{"formula": "previously adsorbate-free (101̄0) face of GaN loaded with 9.1 HBr per square nanometer", "case": "surface unit cell of 0.99 nm²", "xc": "r2SCAN+rVV10", "remark": "a rebuilt layer, which a real surface needn't reach", "average Bader charge before modification on lifted surface Ga bonded to 4 added Br [e]": 1.55, "mean Bader charge of lifted surface Ga bonded to 4 Br from the added atoms, after modification [e]": 1.40}